DFT results

When the AlH(N(CH3)3) adsorbate on Ir(111) is calculated with rev-vdW-DF2 (remark: a bond is so stretched that an adsorbate may be little more than its pieces), the net Bader charge on the adsorbate is 1.82 e, the work function change on adsorption (one adsorbate per 1.03 nm²) is -2.61 eV and the highest harmonic wavenumber of the adsorbate is 3041 cm-1.
We ran harmonic transition-state theory on r2SCAN+rVV10//rev-vdW-DF2 on the reaction AlH(CH3CH(CH3)O)* → AlH* + CH3CH(CH3)O* on Al-terminated γ-TiAl(110) (remark: the same calculation in rev-vdW-DF2 missed its lab check on barriers; the slab's lower magnetic state isn't used) and found that its log10 of the forward rate constant in s⁻¹ (200 °C) is 5.8, its log10 of the forward rate constant in s⁻¹ (300 °C) is 6.9, its log10 of the forward rate constant in s⁻¹ (400 °C) is 7.7 and its log10 of the backward rate constant in s⁻¹ (300 °C, per site at unit coverages) is 8.6.
We ran HSE06 on Zn on In's site next to a vacancy of In in bixbyite In2O3 (Ia-3) (in the lowest form on its migration path) (remark: the pair may not be bound; a rival form or path lies close; not checked against measurements) and found that its relaxation volume (charge -4, Fermi level at the valence band top) is 9.4 Å³ and its relaxation volume (charge -4, Fermi level at the conduction band bottom) is -14.4 Å³.
When Ru(CO) adsorbed on the Ru(10-15) surface is calculated with RPBE//rev-vdW-DF2 (remark: the same calculation in rev-vdW-DF2 missed its lab check), the formation energy (against Ru(s), CH4(g), H2O(g) and H2(g)) is 1.39 eV.
We ran harmonic transition-state theory on r2SCAN+rVV10//rev-vdW-DF2 on the reaction CH3CH2OH* → CH2CH2OH* + H* on Rh(111) precovered with 9.9 CO per nm² (1.01 nm² cell) (remark: the same calculation in rev-vdW-DF2 missed its lab check on clean surfaces' barriers; any barrier to entering the layer is left out; the slab's lower magnetic state isn't used) and found that its log10 of the reaction probability per collision from the gas (300 °C, if the layer doesn't block it) is -3.2.
We ran ωB97M-V/SMD//B3LYP-D4 with no outer waters on the aqueous equilibrium [Ni(H2O)6]²⁺ + C4H4O5²⁻ ⇌ [Ni(C4H4O5)(H2O)5] + H2O (ligand, in any protonation state: L-malate) (remark: this method missed its lab check; the method's mean absolute error on like measurements is 8.1 log units) and found that its log10 of the binding constant at 25 °C is 12.2 and its standard Gibbs energy of reaction at 25 °C is -69.6 kJ/mol.
When HfCl4 adsorbed on a full inhibitor layer of 3-hexyne (bound by hexyne → C6H9* + ½ H2; 2.7 per nm²), less one molecule per cell, on clean Cu(111) (1.48 nm² cell) is calculated with optB88-vdW//r2SCAN+rVV10 (remark: not checked against measurements), the molecular adsorption energy (negative if bound) is -1.14 eV.
We ran r2SCAN-D4//ωB97X-D3(BJ) on the gas-phase dissociation RhCp(C2Me2)(CO) → Rh(C2Me2)(CO) + Cp (C2Me2: 2-butyne) (remark: not checked against measurements) and found that its bond dissociation energy at 0 K is 3.31 eV.
When the initial uptake of tetrakis(dimethylamido)hafnium after the inhibitor butanethiol (100 Pa; a layer with a one-molecule gap in each cell wherever it stays) on wurtzite CoO(0001) with 5.7 bridging OH per nm² (a model of cobalt's native oxide) versus amorphous HfO2 with 6.7 OH per nm² (precursor at 10 Pa) is calculated with transition-state theory on rev-vdW-DF2//r2SCAN+rVV10 (no better than guessing on published processes) (remark: this method missed its lab check on sticking probabilities; first steps on ideal surfaces, not a film's selectivity; one patch of a glass that a learned potential made; the limits are for a further step that takes 1 s or no time; this approach missed its lab check on selectivity; this method nearly closes the oxide's gap; uptake on HfO2 is rough; uptake on oxidised Co may be too low), the lower limit of log10 of the uptake rate on oxidised Co over that on HfO2 (150 °C) is -50.4, the lower limit of log10 of the uptake rate on oxidised Co over that on HfO2 (250 °C) is -42.6, the upper limit of log10 of the uptake rate on oxidised Co over that on HfO2 (150 °C) is -49.4 and the upper limit of log10 of the uptake rate on oxidised Co over that on HfO2 (250 °C) is -39.9.
We ran HSE06 at r2SCAN's lattice on the Si_Al–C_O complex in alpha-alumina (charge -1, C1 symmetry) and found that its bond length C-Si (at the defect) is 1.727 Å.
We ran transition-state theory on ωB97M-V//r2SCAN+rVV10 on the reaction C3H9Si* + NH3 → C3H11NSi + H* at a full inhibitor layer of (dimethylamino)trimethylsilane (bound by SiMe3(NMe2) + H* → SiC3H9* + C2H7N; 2.8 per nm²) on amorphous SiO2 with 4.1 OH per nm² (1.45 nm² cell, gas at 10 Pa) (remark: r2SCAN+rVV10 missed its lab check on layers' densities and losses; one patch of a glass that a learned potential made; the loss may only thin the layer; the slab has a lower form) and found that its log10 of the net rate per site in s⁻¹, ignoring competing reactions (150 °C) is -12.2, its log10 of the net rate per site in s⁻¹, ignoring competing reactions (250 °C) is -9.9, its log10 of the net rate per site in s⁻¹, ignoring competing reactions (350 °C) is -8.3 and its log10 of the net rate per site in s⁻¹, ignoring competing reactions (450 °C) is -7.1.
We ran HSE06//r2SCAN+rVV10 on the reaction H(g) → H(surface) on H/Ge(100), coverage 1.6 H nm⁻², adsorbed on the clean p(2×2) buckled-dimer reconstruction (1.28 nm² cell) (remark: r2SCAN+rVV10 missed its lab check on metals) and found that its mean reaction energy (from zero up to this coverage) is -2.87 eV.
We ran rev-vdW-DF2 on the band of the O-H stretch of OH bonded to two Ta (the higher in wavenumber of 2 such; one mode per cell) on OH-terminated amorphous Ta2O5 (4.7 OH nm⁻²) (1.3 nm² cell) (remark: one small patch, and a learned potential made the glass) and found that its mean length of the stretching bonds is 0.971 Å.
We ran r2SCAN+rVV10 on the band of the antisymmetric Mo-O stretch of O bonded to Hf and Mo (mixed with the bend of OH bonded to two Hf; 3 modes per cell) at the reacting site after the step O-H* + MoO2Cl2 → O-MoO2Cl* + HCl on hydroxylated m-HfO2(-111) surface (OH coverage: 2.3 nm⁻² terminal, 2.3 nm⁻² bridging) (1.3 nm² cell) (remark: the product may have lower forms) and found that its mean length of the stretching bonds is 1.773 Å, its Cartesian force constant between the bond's two atoms (along the bond) is 31.5 eV/Å² and its share of the named motion in the band is 62 %.
We ran rev-vdW-DF2 on HCOOH adsorbed on Mo(110) already carrying 8.9 Cl adatoms per square nanometre (1.12 nm² cell) (remark: this method missed its lab check on clean surfaces; it binds differently on the clean surface) and found that its change in adsorption energy from the clean surface (positive if weaker) is 1.45 eV.
When the reaction NH3(g) → NH2* + H* (dissociative adsorption) at neighbouring atoms of two dimers in one row (bare Si and bare Si) on otherwise H-covered Si(001)-2×1 (2.36 nm² cell) is calculated with ωB97M-V//r2SCAN+rVV10 (remark: r2SCAN+rVV10 missed its lab check on barriers), the activation barrier (from the adsorbed state) is 0.62 eV, the transition-state energy (relative to the separated reactants) is -1.03 eV and the reverse barrier is 1.86 eV.
We ran r2SCAN-D4//ωB97X-D3(BJ) on gaseous NiCl2(PH3) (name: dichloro(phosphine)nickel) (remark: the singlet is spin-contaminated, so the true gap may differ much) and found that its electronic energy of the singlet relative to the triplet is 0.17 eV.
We ran PBEsol on perovskite LaLuO3 ((001) film at -2% biaxial strain, space group P21/m, pseudocubic axes a ≤ b) (remark: not checked against measurements) and found that its lattice constant a is 4.055 Å, its lattice constant b is 4.055 Å, its lattice constant c is 4.212 Å, its volume per formula unit is 69.23 Å³, its mean bond angle at the anions that join octahedra is 142.3 degrees and its largest deviation of a cell angle from 90° is 1.7 degrees.
We ran r2SCAN+rVV10 on Pca2₁ Hf0.5Zr0.5O2 with 3.12% C on the cation sites (stress-free, one quasi-random Zr16Hf15CO64 cell, lowest unconstrained path found for polarization reversal in 32 formula units) (remark: not checked against measurements) and found that its switching barrier is 70.1 meV per formula unit.
We ran PBEsol on HfO2 (polar orthorhombic, No. 29) doped with V on 6.25% of cation sites and N on 3.12% of anion sites (stress-free, one quasi-random Hf30V2O62N2 cell, uniform polarization reversal with oxygen crossing the cation planes, through Pbcm) (remark: the same calculation in r2SCAN+rVV10 missed its lab check; real films switch at far lower fields) and found that its intrinsic coercive field from the path's steepest slope (forward) is 17.4 MV/cm and its intrinsic coercive field from the path's steepest slope (backward) is 17.3 MV/cm.
When Ta6Ga5 (P63/mmc) (r2SCAN structure) is calculated with r2SCAN + Boltzmann transport with a constant mean free path (remark: this method missed its lab check), the apparent carrier density from the size of the mean Hall coefficient at 295 K is 0.870 ×10²² cm⁻³ and the Hall mobility at 295 K per nm of mean free path is 3.38 cm²/(V s).
When the reaction C6H6* → cyclo[CCHCHCHCHCH]* + H* on Mo/N-terminated β-Mo2N(001) is calculated with harmonic transition-state theory on RPBE//rev-vdW-DF2, the log10 of the forward rate constant in s⁻¹ (200 °C) is 1.8, the log10 of the forward rate constant in s⁻¹ (300 °C) is 3.8, the log10 of the forward rate constant in s⁻¹ (400 °C) is 5.2, the log10 of the backward rate constant in s⁻¹ (300 °C, per site at unit coverages) is 7.0 and the log10 of the reaction probability per collision from the gas (300 °C) is -5.4.
When a Zn atom (bonded to 5 O; to 4 O without the defect; 2.46 Å from the defect) at interstitial H (charge -1; as a hydroxyl; nearest metals Ga at 2.3 Å, Zn at 2.5 Å, Zn at 2.5 Å, Zn at 2.5 Å and Ga at 2.6 Å) in amorphous mixed oxide of indium, gallium and zinc in the atomic proportions 4:2:3 is calculated with r2SCAN (remark: not checked against measurements; a learned potential made the glass; it may ionize in a larger cell; metals trap two of the electrons, and in HSE06 such forms are almost never as stable as charge +1; without the cell's charged background, about 0.2 eV higher per unit of positive charge; with the core hole its sign may differ), the initial-state Zn 1s binding-energy shift (relative to its element's mean in the defect-free film) is 0.00 eV and the initial-state Zn 1s binding-energy shift (relative to the same atom without the defect) is -0.32 eV.
When the gas-phase reaction HfCpCl3 + Si(NH2)4 → Hf(NHSi(NH2)3)CpCl2 + HCl (second reactant: a molecular model of an amino group; surface modeled: silicon nitride) is calculated with ωB97X-D3(BJ) (remark: the pair has a much lower bound form, so the molecule may stay on the site instead; the new group bends back onto the metal, which a surface may not allow), the reaction entropy at 298 K and 1 bar is -48.4 J/(mol K) and the zero-point contribution to the reaction enthalpy is -6.3 kJ/mol.